First-principles data

PW91 predicts that a neutral O vacancy (site 2 of 2) in SiO2 [P6322] (36-atom cell, Si-rich) (remark: doubtful: it includes the strain energy of another functional's geometry) has a formation energy of 0.73 eV.

optB88-vdW predicts that a neutral W antisite on the Mo site (WMo) (site 2 of 2) in TaWMo2Se8 [Pmm2] (24-atom supercell, elemental reference states) (remark: doubtful: it includes the strain energy of another functional's geometry) has a formation energy of 0.37 eV.

PBE+D3(BJ) predicts that a neutral missing Se atom (VSe) (site 1 of 3) in Hf2TiSe6 [P-3m1] (36-atom supercell, elemental reference states) has a formation energy of 3.71 eV.

r2SCAN+D3(BJ) predicts that a neutral missing In atom (VIn) (next to 1 In and 3 Se) in In3GaSe3S [P3m1] (32-atom supercell, elemental reference states) has a formation energy of 3.20 eV.

LDA gives a neutral H interstitial in Al8As7Sb [Pm] (32-atom cell, from the pure elements) (remark: doubtful: it includes the strain energy of another functional's geometry) a formation energy of 1.50 eV.

MACE-MPA-0+D3(BJ) (machine-learned potential) gives a neutral Zr vacancy in Ti3ZrO8 [Pmm2] (48-atom cell, from the pure elements) a formation energy of 13.19 eV.

PBEsol gives the neutral H interstitial (H_i) in C11b tungsten disilicide (tungsten-rich, 27 atoms/cell) a formation energy of 1.45 eV.

PBE gives a neutral missing Bi atom (VBi) (site 1 of 3) in a sheet of Bi3SbTe6 (20-atom supercell, elemental reference states) (remark: doubtful: the cell, or its vacuum, may be too small for this result) a formation energy of 1.91 eV.

PBEsol predicts that a neutral Al antisite on the Ag site (AlAg) in AgAl3 [Cmmm] (silver-rich, 32 atoms/cell) has a formation energy of 0.16 eV.

LDA predicts that a neutral Sb vacancy (site 1 of 3) in BiSb3Se3Te3 [Cm] (30-atom cell, from the pure elements) (remark: doubtful: it includes the strain energy of another functional's geometry) has a formation energy of 2.10 eV.

MACE-MPA-0 (machine-learned potential) gives a neutral Sn antisite on the Si site (SnSi) in SnSiGe2 [P-4m2] (32-atom supercell, elemental reference states) a formation energy of -0.11 eV.

PW91 predicts that a neutral Ge antisite on the Te site (GeTe) in GeTe (germanium telluride) [Cm] (-1.6% biaxial (10-10) strain, 32-atom supercell, Ge-rich conditions) (remark: doubtful: it includes the strain energy of another functional's geometry) has a formation energy of 0.95 eV.

PBEsol gives a neutral Al antisite on the Zr site (AlZr) in tetragonal zirconium trialuminide (aluminum-rich, 40 atoms/cell) a formation energy of 0.82 eV.

LDA predicts that a neutral missing Se atom (VSe) (site 1 of 3) in TiSn2S3Se3 [P3m1] (36-atom supercell, elemental reference states) (remark: doubtful: it includes the strain energy of another functional's geometry) has a formation energy of 1.22 eV.

PBEsol predicts that a neutral missing Al atom (VAl) (site 3 of 3) in Al2O3 (alumina) [R-3] (oxygen-rich, 40 atoms/cell) has a formation energy of 3.74 eV.

r2SCAN predicts that a neutral missing Cl atom (VCl) in K2PdCl4 (potassium tetrachloropalladate(II)) [P4/mmm] (28-atom supercell, elemental reference states) has a formation energy of 2.56 eV.

MACE-MPA-0 (machine-learned potential) gives a neutral O vacancy in CaPt3O4 [Pm-3n] (32-atom cell, from the pure elements) a formation energy of 2.56 eV.

PBE gives a neutral B antisite on the Al site (BAl) in FeAl2B6 [C2/m] (27-atom supercell, elemental reference states) (remark: doubtful: it includes the strain energy of another functional's geometry) a formation energy of 2.30 eV.

MACE-MPA-0 (machine-learned potential) predicts that a neutral Fe vacancy (site 1 of 3) in Fe7Co [I4/mmm] (under -2.4% of biaxial strain in the (001) plane, 32-atom cell, Co-rich) has a formation energy of 1.82 eV.

PW91 predicts that a neutral Ge vacancy (site 1 of 5) in SiGe5N8 [Pm] (28-atom cell, from the pure elements) (remark: doubtful: it includes the strain energy of another functional's geometry) has a formation energy of 8.68 eV.

r2SCAN gives a neutral Te antisite on the Sn site (TeSn) in ZrSnTe4 [P2/m] (24-atom supercell, elemental reference states) (remark: doubtful: it includes the strain energy of another functional's geometry) a formation energy of 0.72 eV.

r2SCAN predicts that a neutral Ti antisite on the Cd site (TiCd) in CdMnTi2O6 [Pc] (40-atom supercell, elemental reference states) (remark: not the ground state; doubtful: it includes the strain energy of another functional's geometry) has a formation energy of -2.80 eV.

PET-OMAD-S (machine-learned potential) gives a neutral Zn vacancy in L12 TiZn3 [Pm-3m] (32-atom cell, Ti-rich) a formation energy of 1.44 eV.

PBEsol gives the neutral B interstitial (B_i) in ε-zirconium dihydride [I4/mmm] (hydrogen-rich, 24 atoms/cell) a formation energy of 1.71 eV.